According to r2SCAN, Ni2 Si3 [No. 194] has a shear modulus G of 71.0 GPa, a Young's modulus of 187 GPa, a negative ratio of transverse to axial strain of 0.32, a mass per unit volume of 5.22 g cm⁻³, a bulk modulus (K) of 173 GPa and a universal elastic anisotropy (A_U) of 1.5.
At the r2SCAN+rVV10 level, Sb1 Te1 U1 [No. 129] shows a shear modulus G of 41.1 GPa, a Young's modulus of 102 GPa, a negative ratio of transverse to axial strain of 0.24, a mass per unit volume of 9.36 g cm⁻³, a bulk modulus (K) of 65.9 GPa and a universal elastic anisotropy (A_U) of 0.51.
According to r2SCAN+rVV10, Hf1 La3 Sb5 [No. 193] has a shear modulus G of 37.7 GPa, a Young's modulus of 94.9 GPa, a negative ratio of transverse to axial strain of 0.26, a mass per unit volume of 7.85 g cm⁻³, a bulk modulus (K) of 66.0 GPa and a universal elastic anisotropy (A_U) of 0.02.
At the r2SCAN level, CaY5In6 [Immm] shows a shear modulus G of 24.9 GPa, a Young's modulus of 65.4 GPa, a negative ratio of transverse to axial strain of 0.31, a mass per unit volume of 6.09 g cm⁻³, a bulk modulus (K) of 57.9 GPa and a universal elastic anisotropy (A_U) of 4.9.
According to r2SCAN, Ca1 Co4 La1 Si2 [No. 187] has a shear modulus G of 38.4 GPa, a Young's modulus of 101 GPa, a negative ratio of transverse to axial strain of 0.32, a mass per unit volume of 5.34 g cm⁻³, a bulk modulus (K) of 86.4 GPa and a universal elastic anisotropy (A_U) of 4.5.
At the r2SCAN level, Ge1 La1 Rh2 Sn1 [No. 129] shows a shear modulus G of 44.9 GPa, a Young's modulus of 121 GPa, a negative ratio of transverse to axial strain of 0.35, a mass per unit volume of 8.90 g cm⁻³, a bulk modulus (K) of 131 GPa and a universal elastic anisotropy (A_U) of 0.26.
At the r2SCAN level, O6 Rh1 Te1 Y1 [No. 163] shows a shear modulus G of 74.3 GPa, a Young's modulus of 194 GPa, a negative ratio of transverse to axial strain of 0.30, a mass per unit volume of 6.11 g cm⁻³, a bulk modulus (K) of 157 GPa and a universal elastic anisotropy (A_U) of 0.42.
According to r2SCAN, H5 Mn1 Rb3 [No. 140] has a shear modulus G of 10.1 GPa, a Young's modulus of 24.5 GPa, a negative ratio of transverse to axial strain of 0.22, a mass per unit volume of 2.79 g cm⁻³, a bulk modulus (K) of 14.4 GPa and a universal elastic anisotropy (A_U) of 0.16.
According to r2SCAN, Hf1 N2 Ta1 [No. 57] has a shear modulus G of 185 GPa, a Young's modulus of 464 GPa, a negative ratio of transverse to axial strain of 0.25, a mass per unit volume of 14.5 g cm⁻³, a bulk modulus (K) of 312 GPa and a universal elastic anisotropy (A_U) of 0.17.
According to r2SCAN, Ag1 Au2 Mg3 [No. 164] has a shear modulus G of 32.0 GPa, a Young's modulus of 85.3 GPa, a negative ratio of transverse to axial strain of 0.33, a mass per unit volume of 9.02 g cm⁻³, a bulk modulus (K) of 84.2 GPa and a universal elastic anisotropy (A_U) of 2.7.
According to r2SCAN, TiGaSi [Cmcm] has a shear modulus G of 90.5 GPa, a Young's modulus of 219 GPa, a negative ratio of transverse to axial strain of 0.21, a mass per unit volume of 5.40 g cm⁻³, a bulk modulus (K) of 123 GPa and a universal elastic anisotropy (A_U) of 0.44.
According to r2SCAN, Nb1 Sb2 Ti5 [No. 115] has a shear modulus G of 63.4 GPa, a Young's modulus of 163 GPa, a negative ratio of transverse to axial strain of 0.29, a mass per unit volume of 6.66 g cm⁻³, a bulk modulus (K) of 128 GPa and a universal elastic anisotropy (A_U) of 0.49.
According to r2SCAN, Al1 Cu2 In1 Ni2 Zr2 [No. 115] has a shear modulus G of 59.5 GPa, a Young's modulus of 157 GPa, a negative ratio of transverse to axial strain of 0.32, a mass per unit volume of 7.80 g cm⁻³, a bulk modulus (K) of 147 GPa and a universal elastic anisotropy (A_U) of 0.47.
At the r2SCAN level, Al8 Pd1 Y2 [No. 123] shows a shear modulus G of 68.3 GPa, a Young's modulus of 164 GPa, a negative ratio of transverse to axial strain of 0.20, a mass per unit volume of 4.07 g cm⁻³, a bulk modulus (K) of 89.9 GPa and a universal elastic anisotropy (A_U) of 0.07.
At the r2SCAN+rVV10 level, Bi1 S7 Sn4 [No. 8] shows a shear modulus G of 17.5 GPa, a Young's modulus of 45.5 GPa, a negative ratio of transverse to axial strain of 0.30, a mass per unit volume of 5.18 g cm⁻³, a bulk modulus (K) of 36.4 GPa and a universal elastic anisotropy (A_U) of 1.3.
According to r2SCAN+rVV10, antiperovskite Sr3BiN has a shear modulus G of 41.6 GPa, a Young's modulus of 97.4 GPa, a negative ratio of transverse to axial strain of 0.17, a mass per unit volume of 5.74 g cm⁻³, a bulk modulus (K) of 49.4 GPa and a universal elastic anisotropy (A_U) of 0.01.
At the r2SCAN+rVV10 level, C14H9Cu2N5S2 [No. 2] shows a shear modulus G of 9.8 GPa, a Young's modulus of 26.0 GPa, a negative ratio of transverse to axial strain of 0.33, a mass per unit volume of 2.13 g cm⁻³, a bulk modulus (K) of 20.8 GPa and a universal elastic anisotropy (A_U) of 2.6.
According to r2SCAN, Rh1 Te2 Zr6 [No. 189] has a shear modulus G of 60.8 GPa, a Young's modulus of 156 GPa, a negative ratio of transverse to axial strain of 0.29, a mass per unit volume of 7.69 g cm⁻³, a bulk modulus (K) of 122 GPa and a universal elastic anisotropy (A_U) of 0.09.
At the r2SCAN+rVV10 level, Ge2SiS4 [P21/c] shows a shear modulus G of 11.2 GPa, a Young's modulus of 27.7 GPa, a negative ratio of transverse to axial strain of 0.24, a mass per unit volume of 3.07 g cm⁻³, a bulk modulus (K) of 16.7 GPa and a universal elastic anisotropy (A_U) of 1.3.
According to r2SCAN, Ge4 Ir1 La2 Ni3 [No. 115] has a shear modulus G of 61.5 GPa, a Young's modulus of 159 GPa, a negative ratio of transverse to axial strain of 0.29, a mass per unit volume of 8.93 g cm⁻³, a bulk modulus (K) of 128 GPa and a universal elastic anisotropy (A_U) of 0.51.
At the r2SCAN level, Sr2PdAg3Ga4 [P-4m2] shows a shear modulus G of 18.7 GPa, a Young's modulus of 51.1 GPa, a negative ratio of transverse to axial strain of 0.37, a mass per unit volume of 6.87 g cm⁻³, a bulk modulus (K) of 63.7 GPa and a universal elastic anisotropy (A_U) of 1.8.
According to r2SCAN, Ba2 N2 Zn1 [No. 139] has a shear modulus G of 24.8 GPa, a Young's modulus of 65.1 GPa, a negative ratio of transverse to axial strain of 0.31, a mass per unit volume of 5.43 g cm⁻³, a bulk modulus (K) of 56.9 GPa and a universal elastic anisotropy (A_U) of 1.0.
Measurements on Br1 Cu6 P1 S5 (F-43m) find a density of 4.68 g/cm³ (298 K). At the r2SCAN level, Br1 Cu6 P1 S5 [No. 161] shows a shear modulus G of 31.3 GPa, a Young's modulus of 82.5 GPa, a negative ratio of transverse to axial strain of 0.32, a mass per unit volume of 4.82 g cm⁻³, a bulk modulus (K) of 75.2 GPa and a universal elastic anisotropy (A_U) of 0.12.
At the r2SCAN level, β-Dy2B4O9 shows a shear modulus G of 92.8 GPa, a Young's modulus of 235 GPa, a negative ratio of transverse to axial strain of 0.27, a mass per unit volume of 6.21 g cm⁻³, a bulk modulus (K) of 162 GPa and a universal elastic anisotropy (A_U) of 0.58.